Simulation summary

Q: What does r2SCAN+rVV10 give for Ti2CrS6 in C2/m?
A: The net magnetic moment of the monolayer is 2.44 μB per formula unit, the overall nucleus-to-nucleus thickness of the 2D sheet is 2.86 Å, the monolayer strain on release from the crystal is -0.4 %, the bulk interlayer spacing is 5.91 Å and the closest interlayer contact distance is 3.59 Å.